Calculations on H2O* dissociation to OH* and H* on the Ru(0001) surface with 1.9 preadsorbed EtCp ligands per nm² (in-plane cell area 1.59 nm²) with RPBE//rev-vdW-DF2 (remark: not checked against measurements) yield an energy change of the surface reaction, each species adsorbed on its own of -0.46 eV. With optB88-vdW//rev-vdW-DF2, we obtain for SiH2Cl2(a) → SiHCl2(a) + H(a) on the Si-terminated (112) face of the tetragonal polymorph of WSi2 (remark: not checked against measurements) an energy change of the surface reaction, each species adsorbed on its own of -1.23 eV. Calculations on the reaction O-H* + Hf(NEtMe)4 → O-Hf(NEtMe)3* + HNEtMe (Hf(NEtMe)4 = tetrakis(ethylmethylamido)hafnium) at a full inhibitor layer of (dimethylamino)trimethylsilane (bound by SiMe3(NMe2) + H* → SiC3H9* + C2H7N; 2.8 per nm²), less one molecule per cell, on non-crystalline SiO2 with 4.1 surface OH groups per square nanometer (A = 1.45 nm² per cell) with rev-vdW-DF2//r2SCAN+rVV10 (remark: not checked against measurements; one patch of a glass that a learned potential made; the slab has a lower form) yield a ΔE, separated reactants → adsorbed products of -1.43 eV and an overall energy change of reaction from isolated reactants to isolated products of -0.83 eV. Calculations on the reaction RuO4 → RuO3* + O* at a full inhibitor layer of butylphosphonic acid (bound by BuPO3H2 → PC4H10O3* + ½ H2; 5.4 per nm²) on clean Cu(111) (A = 1.48 nm² per cell) with optB88-vdW//r2SCAN+rVV10 (remark: not checked against measurements; the inhibitors move aside, over an unknown barrier) yield a ΔE, separated reactants → adsorbed products of 1.44 eV. Calculations on the reaction SiMe2(C2H4CF3)(NMe2) → SiMe2(C2H4CF3)* + NMe2* (SiMe2(C2H4CF3)(NMe2) = (dimethylamino)dimethyl(3,3,3-trifluoropropyl)silane) on bare W(110) (1.13 nm² cell) with rev-vdW-DF2//r2SCAN+rVV10 (remark: not checked against measurements) yield a reaction energy before product desorption, relative to the separated reactants, with the surface annealed of -2.14 eV. With rev-vdW-DF2, we obtain for Al(CH3)* → Al* + CH3* on Mo(110) (remark: this method puts whole depositions too far uphill) an energy change of the surface reaction, each species adsorbed on its own of -0.12 eV. Calculations on CH3N(CH2)CH3* → CH3N(CH)CH3* + H* on Al/Ni-terminated NiAl(110) with optB88-vdW//rev-vdW-DF2 (remark: not checked against measurements) yield an energy change of the surface reaction, each species adsorbed on its own of 0.25 eV. With optB88-vdW//rev-vdW-DF2, we obtain for the reaction Ru(cyclo[CCHCHCHCHCH])(chd)* → Ru(chd)* + cyclo[CCHCHCHCHCH]* on Ru/Si-terminated CsCl-type RuSi(110) (chd: 1,3-cyclohexadiene) (remark: this method puts whole depositions too far uphill) an energy change of the surface reaction, each species adsorbed on its own of 0.18 eV. Calculations on the reaction C2H2N3* + H* → triazole at a full inhibitor layer of 1,2,4-triazole (bound by triazole + NH2* → C2H2N3* + NH3; 3.4 per nm²) on amorphous Si3N4 with 4.3 NH2 and 4.3 NH per nm² (1.16 nm² cell) with ωB97M-V//r2SCAN+rVV10 (remark: r2SCAN+rVV10 missed its lab check on layers' densities and losses; its edge-sharing tetrahedra may be unusually reactive; one patch of a glass that a learned potential made; the slab has a lower form) yield a reaction energy to the adsorbed products of 1.73 eV, an overall reaction energy to the desorbed, non-interacting products of 3.84 eV and a desorption energy E_des of the gas-phase product of 2.11 eV. Calculations on the reaction O-H* + GaCl3 → O-GaCl2* + HCl on amorphous Al2O3 with 7.2 OH per nm² (1.11 nm² cell) with optB88-vdW//r2SCAN+rVV10 (remark: not checked against measurements; one patch of a glass that a learned potential made; other bonds change too; the slab has a lower form) yield a ΔE, separated reactants → adsorbed products of -1.04 eV, an overall energy change of reaction from isolated reactants to isolated products of -0.64 eV and a desorption energy E_des of the gas-phase product of 0.41 eV. Calculations on TaF2* → TaF* + F* on the N-terminated ε-TaN(10-11) surface with optB88-vdW//rev-vdW-DF2 (remark: this method puts whole depositions too far uphill) yield an energy change of the surface reaction, each species adsorbed on its own of -0.17 eV. Calculations on the fragmentation of cyclo[CH(SiH3)CHCHCHCH] into cyclopentadienyl and SiH3 (all species adsorbed) on the (021) plane of C49-TiSi2 (Si termination, axes ordered a < c < b) with r2SCAN+rVV10//rev-vdW-DF2 (remark: not checked against measurements) yield an energy change of the surface reaction, each species adsorbed on its own of 0.14 eV. With rev-vdW-DF2, we obtain for the reaction CHNH* → HCN* + H* on Si-terminated NiSi2(111) (remark: not checked against measurements) an energy change of the surface reaction, each species adsorbed on its own of 0.39 eV. Calculations on the reaction SiHF2* → SiHF* + F* on Rh(111) with optB88-vdW//rev-vdW-DF2 (remark: not checked against measurements) yield an energy change of the surface reaction, each species adsorbed on its own of 1.02 eV. Calculations on cleavage of adsorbed cyclo[CH(SiI3)CHCHCHCH] into adsorbed cyclopentadienyl and adsorbed SiI3 on the Si-terminated NbSi2(10-12) surface with optB88-vdW//rev-vdW-DF2 (remark: not checked against measurements) yield an energy change of the surface reaction, each species adsorbed on its own of -0.72 eV. Calculations on the reaction F* + H2 → H* + HF on TiN(111) with F adsorbed at full coverage in the would-be N positions of the next layer (A = 0.93 nm² per cell) with RPBE//r2SCAN+rVV10 (remark: not checked against measurements; the gaseous product is hardly bound there) yield a ΔE, separated reactants → adsorbed products of 1.91 eV. With rev-vdW-DF2 on r2SCAN+rVV10 geometries, we obtain for the reaction Si-N + H2 → Si-H + H-N of one molecule with one Si-N bond in amorphous Si36N22C28H54 (SiCN:H, [H] = 39 at.%) (for scission of one 1.75 Å bond chosen for a low saddle-point energy, between the attacked Si (bonded to 2 N, 2 C) and the leaving N (bonded to 1 H, 2 Si, at 108° and 115° to the bond)) (remark: the same calculation in r2SCAN+rVV10 missed its lab check on reaction energies; the glass is a bond-switching model; the attacked bond doesn't fully break) a reaction energy ΔE referenced to the isolated molecule and the bare glass, negative if favorable of 0.90 eV. With RPBE//rev-vdW-DF2, we obtain for TiCpCl3 dechlorination (TiCpCl3* + AlH2* → TiCpCl2* + AlH2Cl*) on the Al termination of γ-TiAl(110) (remark: this method puts whole depositions too far uphill; may include the slab's own magnetism; a bond is so stretched that an adsorbate may be little more than its pieces) an energy change of the surface reaction, each species adsorbed on its own of -0.81 eV. With rev-vdW-DF2//r2SCAN+rVV10, we obtain for the reaction RuO4 → RuO3* + O* on clean Ir(111) (A = 1.02 nm² per cell) (remark: not checked against measurements) a ΔE, separated reactants → adsorbed products of -2.78 eV. Calculations on the etch step F2(g) → F (on a further Si) + F (on a further Si), with the surface's Si-Si parted (the first reaction of F2 near the Si-Si dimer bond of (*O)2(*SiH)SiH; O inserted in two of its back bonds) on dimer-reconstructed Si(100)-(2×1) surface with each dimer atom capped by one H (surface area of 1.18 nm² per cell) with RPBE//r2SCAN+rVV10 (remark: not checked against measurements) yield a reaction energy ΔEr from the isolated reactants to the product of -6.05 eV. With RPBE//rev-vdW-DF2, we obtain for the bond scission of adsorbed SiHCl3 that gives SiCl3* and H* on nickel (111) (remark: not checked against measurements) an energy change of the surface reaction, each species adsorbed on its own of -0.90 eV. Calculations on the reaction Sc(Cp)* + H* → Sc* + CpH* on Sc/Si-terminated ScSi(010) (axes c < a < b) with optB88-vdW//rev-vdW-DF2 (remark: this method puts whole depositions too far uphill; the program warned about an electronic state) yield an energy change of the surface reaction, each species adsorbed on its own of 1.81 eV.